compound, system, method, remark, minimum N-Hf distance between adsorbate N and surface Hf [Å], largest change in d(Si–N) from the free to the adsorbed molecule [Å], largest change in d(C–N) from the free to the adsorbed molecule [Å], largest change in d(Si–C) from the free to the adsorbed molecule [Å]
SiMe3(NMe2) adsorbed on bare monoclinic HfO2(001), "coverage 0.95 per nm², intact", r2SCAN+rVV10, "the surface is metastable, as it has a lower form; a bond of the surface opens", 2.36, 0.108, 0.042, 0.011